Calculated properties

With r²SCAN+rVV10, we obtain for Hf0.5Zr0.5O2:C (Pca2₁, C on 3.12% of cation sites) (zero stress, one Zr16Hf15CO64 special quasirandom structure (SQS)) an average Bader charge of C of 2.36 e, an average Bader charge of Hf of 2.73 e, an average Bader charge of Zr of 2.69 e and an average Bader charge of O of -1.35 e.